{"compound": "ThRe2Al10", "space_group": "Cmcm", "system": "(010) surface", "method": "DFT-r2SCAN", "electron work function [eV]": 4.4}
{"compound": "Hf4GaSi", "space_group": "No. 124", "method": "Eliashberg theory (on r2SCAN's linear response, with PBEsol's spin-orbit correction)", "linear specific heat coefficient γ_el (r2SCAN, incl. any SOC correction) [mJ/(mol K²)]": 10.78, "anisotropic Migdal–Eliashberg critical temperature T_c (r²SCAN, SOC-corrected where applicable) [K]": 0.0, "EPC constant λ (r2SCAN, SOC-corrected where applicable)": 0.31, "T_c (iso. Eliashberg, r2SCAN, incl. any SOC correction) [K]": 0.0, "twice the first moment of the Eliashberg function α²F(ω) [meV²]": 101, "ω_log (r2SCAN, with any SOC correction) [meV]": 15.0}
{"compound": "ZnBeSe2", "space_group": "I-42d", "system": "temperature: 300, carriers: holes, doping: 19", "method": "DFT-r2SCAN", "AMSET p-type PF_best/PF_worst at 300 K and the optimal doping for the best axis": 1.1, "peak p-type ZT at 300 K with an assumed lattice thermal conductivity": 0.32, "hole deformation potential [eV]": 1.6, "electronic relative permittivity ε_el provided to AMSET": 6.0, "static dielectric constant used in AMSET": 8.6}
{"compound": "Ca2(O2)Cl2", "space_group": "No. 12", "method": "DFT-r2SCAN", "formation energy per atom [eV/atom]": -2.4}
{"compound": "AgZn2AlSe4", "space_group": "I-4", "system": "bands: hse06, direction: fastest, kelvin: 300, field: 100, length: 50", "method": "ensemble Monte Carlo (on r2SCAN's valleys corrected by HSE06)", "electron v_d,max [10⁷ cm/s]": 1.86, "field strength at which the electron drift velocity rises to 90% of its maximum [kV/cm]": 27, "field strength at which the electron drift velocity v_d peaks [kV/cm]": 35, "drop in electron drift velocity from its peak to its value at twice the peak field [%]": 29, "electron drift velocity v_d at E = 100 kV/cm [10⁷ cm/s]": 1.08, "electron ⟨E⟩ at 100 kV/cm [eV]": 0.978}
{"compound": "Ba2FeWO6", "space_group": "Fm-3m", "method": "DFT-r2SCAN", "formation energy per atom [eV/atom]": -2.7}
{"compound": "DyTl7", "space_group": "No. 225", "method": "DFT-r2SCAN", "second-highest principal plasma energy divided by the highest": 1, "planar-surface α_s [%]": 20, "luminous transmittance in daylight (10 nm film) [%]": 23, "localized surface plasmon resonance quality factor −ε_1/ε_2 at 532 nm": 1.14, "reflectance (532 nm) [%]": 74, "532 nm reflectivity contrast between light polarizations [points]": 0}
{"compound": "ordered Mg0.5Zn0.5SiP2", "space_group": "No. 82", "method": "DFT-r2SCAN", "phononic thermal conductivity κ_ph parallel to the crystallographic a axis at 300 K from the BTE at the r2SCAN level [W/(m K)]": 19.44, "b-axis κ_l at T = 300 K obtained by solving the BTE with the r²SCAN functional [W/(m K)]": 19.44, "r2SCAN BTE lattice thermal conductivity along c at 300 K [W/(m K)]": 19.56, "cutoff MFP giving half of the total lattice thermal conductivity at 300 K by the BTE with the r2SCAN meta-GGA [nm]": 327.1, "average lattice thermal conductivity κ_L at 300 K without isotope scattering (Boltzmann transport equation, r2SCAN) [W/(m K)]": 20.10, "four-phonon contribution to the total scattering rate of heat-carrying phonons at 300 K (BTE, r2SCAN) [%]": 5.5}
{"compound": "SbSe2", "space_group": "No. 12", "system": "(001) facet", "method": "DFT-r2SCAN", "γ_surf [J m⁻²]": 0.1}
{"compound": "RbRhBi3", "space_group": "No. 11", "method": "r2SCAN+rVV10", "second-highest principal plasma energy divided by the highest": 0.77, "planar-surface α_s [%]": 54, "luminous transmittance in daylight (10 nm film) [%]": 33, "localized surface plasmon resonance quality factor −ε_1/ε_2 at 633 nm": 0.00, "reflectance (633 nm) [%]": 45, "633 nm reflectivity contrast between light polarizations [points]": 23}
{"compound": "Ho6Tl2C", "space_group": "No. 225", "method": "DFT-r2SCAN", "remark": "4f levels left out", "theoretical bandgap [eV]": 0.0}
{"compound": "rhombohedral Ni3Se2", "space_group": "R32", "system": "(10-11) surface, no spin", "method": "DFT-r2SCAN", "γ_surf [J m⁻²]": 0.7}
{"compound": "CaMg14NiO16", "space_group": "Pmmm", "method": "r2SCAN+U", "ρ_calc [g/cc]": 3.75, "signed distance to the hull of all other phases (positive above) [meV/atom]": 37}
{"compound": "BaMo4O8(PO4)2", "space_group": "I-42m", "method": "r2SCAN+U", "ρ_calc [g/cc]": 4.43}
{"compound": "Mg2ZnS3", "space_group": "No. 36", "system": "(100) facet", "method": "DFT-r2SCAN", "γ_surf [J m⁻²]": 0.6}
{"compound": "Sc3Cu2Ga", "space_group": "No. 164", "method": "DFT-r2SCAN", "ρ_calc [g/cc]": 5.22, "signed distance to the hull of all other phases (positive above) [meV/atom]": 7, "cohesive energy E_c [eV/atom]": 4.20, "DOS at the Fermi level [per eV per atom]": 0.68}
{"compound": "MnV(P2O7)2", "space_group": "No. 1", "method": "Boltzmann equation in r2SCAN+U", "κ_C/(κ_P + κ_C) at T = 300 K (r2SCAN+U phonon BTE) [%]": 13.18, "mean relative phonon linewidth at 300 K (BTE, r2SCAN+U) [%]": 1.94}
{"compound": "ordered Hf0.5Zr0.5TiSb", "space_group": "No. 107", "method": "r2SCAN, for the best-conducting or the mean polarisation", "remark": "above a zero of ε1 at 0.58 eV that is too damped to count", "lowest plasmon energy (best-conducting or mean polarization) [eV]": 17.52}
{"compound": "ordered LiSn0.5Ge0.5S2", "space_group": "No. 8", "method": "DFT-r2SCAN", "V/N [Å³ per atom]": 22}
{"compound": "Hg8Bi", "space_group": "P-1", "system": "(011) surface", "method": "r2SCAN+rVV10", "remark": "perhaps lowered by a distortion", "γ_surf [J m⁻²]": 0.5}
{"compound": "chalcopyrite MgSiP2", "system": "(102) facet", "method": "r2SCAN+rVV10", "γ_surf [J m⁻²]": 1.0}
{"compound": "Sc7Pt2Te2", "space_group": "No. 44", "method": "r2SCAN+rVV10", "formation energy per atom [eV/atom]": -1.1}
{"compound": "SmAuSb2", "space_group": "No. 129", "system": "(101) facet", "method": "DFT-r2SCAN", "γ_surf [J m⁻²]": 0.7}
{"compound": "elpasolite K2LiAlF6", "method": "DFT-r2SCAN", "ρ_calc [g/cc]": 3.15, "signed distance to the hull of all other phases (positive above) [meV/atom]": -34, "cohesive energy E_c [eV/atom]": 4.71, "lab value": "K2LiAlF6 (high-temperature form, P3m1): density 2.996 g/cm³ (single crystal, directly measured density)"}